Calculated properties

We ran PBE0-D3(BJ)//ωB97X-D3(BJ) on the reaction of Ni(CH2CHCH2)2 with CH3CH2OH to form Ni(CH2CHCH2)(CH3CH2O) and CH3CHCH2 in the gas phase (remark: the same calculation in ωB97M-V missed its lab check on activation energies; the saddle lies below the separated products) and found that its activation enthalpy at 298 K (from separated reactants, singlet path) is 37.9 kJ/mol.
When the gas-phase reaction Mo(cyclo[CH2CHCHCHCHCHCH])(CO)2 + Si(OH)2(OSiH3)2 → MoH(cyclo[CH2CHCHCHCHCHCH])(OSi(OH)(OSiH3)2)(CO)2 (second reactant: a molecular model of a geminal silanol; surface modeled: silica) is calculated with ωB97M-V//ωB97X-D3(BJ) (remark: not checked against measurements), the activation enthalpy at 298 K (from separated reactants, singlet path) is -11.9 kJ/mol.
We ran PBE0-D3(BJ)//ωB97X-D3(BJ) on the protolysis of Ir(acac)(CO)2 by PH3 in the gas phase, giving Ir(PH2)(CO)2 and Hacac (Hacac: acetylacetone (enol), acac: acetylacetonate) (remark: the same calculation in ωB97M-V missed its lab check on activation energies; the saddle lies below the separated products) and found that its activation enthalpy at 298 K (from separated reactants, singlet path) is 42.5 kJ/mol.
We ran PBE0-D3(BJ)//ωB97X-D3(BJ) on the homogeneous gas reaction in which Pt(CH3)2(CO) oxidatively adds CH3CH2I to afford Pt(C2H5)(CH3)2I(CO) (remark: the same calculation in ωB97M-V missed its lab check on activation energies; backside and radical paths weren't searched) and found that its activation enthalpy at 298 K (from separated reactants, singlet path) is 27.6 kJ/mol.
When the gas-phase protolysis SiF2(CH3)(N(CH3)2) + HF → SiF3N(CH3)2 + CH4 is calculated with CCSD(T)//ωB97X-D3(BJ) (remark: the same calculation in ωB97M-V missed its lab check on activation energies), the activation enthalpy at 298 K (from separated reactants, singlet path) is 138.0 kJ/mol.
We ran r²SCAN-D4//ωB97X-D3(BJ) on the gas-phase silylation reaction Ti(CH3)Cl3 + Si2Cl6 → Ti(SiCl3)(CH3)Cl2 + SiCl4 (remark: not checked against measurements) and found that its activation enthalpy at 298 K (from separated reactants, singlet path) is 213.7 kJ/mol.
We ran ωB97M-V//ωB97X-D3(BJ) on the gas-phase protolysis B(CH3)3 + CH3C(O)OH → B(CH3)2(OC(CH3)(O)) + CH4 (remark: this method missed its lab check on activation energies) and found that its activation enthalpy at 298 K (from separated reactants, singlet path) is 27.9 kJ/mol.
When the protolysis reaction RhCl(CO)2(g) + CH3C(O)OH(g) → Rh(CH3C(O)O)(CO)2(g) + HCl(g) is calculated with r²SCAN-D4//ωB97X-D3(BJ) (remark: the same calculation in ωB97M-V missed its lab check on activation energies), the activation enthalpy at 298 K (from separated reactants, singlet path) is -34.8 kJ/mol.
When the gas-phase protolysis MoCp2Cl2 + HCOOH → Mo(HCOO)CpCl2 + CpH is calculated with ωB97M-V//ωB97X-D3(BJ) (remark: this method missed its lab check on activation energies), the activation enthalpy at 298 K (from separated reactants, singlet path) is 146.5 kJ/mol.
We ran ωB97M-V//ωB97X-D3(BJ) on the reaction of Ru(OH)F4 with H2O to form Ru(OH)2F3 and HF in the gas phase (remark: this method missed its lab check on activation energies; spin-contaminated) and found that its activation enthalpy at 298 K (from separated reactants, doublet path) is -0.7 kJ/mol.
When the reaction of Hf(OH)I3 with H2O to form Hf(OH)2I2 and HI in the gas phase is calculated with PBE0-D3(BJ)//ωB97X-D3(BJ) (remark: the same calculation in ωB97M-V missed its lab check on activation energies), the activation enthalpy at 298 K (from separated reactants, singlet path) is 20.3 kJ/mol.
When the gas-phase protolysis BBr(OCH3)2 + CH3OH → B(OCH3)3 + HBr is calculated with r²SCAN-D4//ωB97X-D3(BJ) (remark: the same calculation in ωB97M-V missed its lab check on activation energies), the activation enthalpy at 298 K (from separated reactants, singlet path) is -4.2 kJ/mol.